an O vacancy decorated with NH near the interface of amorphous HfO2 on amorphous SiO2 (a-HfO2 side of interface 1, d = 1.2 Å) was studied in DFT-r2SCAN (remark: one site in one model; a metastable level in HSE06; the passivant doesn't stay bonded at the defect; the defect moves or rebonds away from this site; includes a wider rearrangement of the stack; an unsure charge correction; its depth differs with its charge; the same calculation in HSE06 missed its lab check), where its E_t − E_v (+5/+4), a-HfO2 equals 1.63 eV.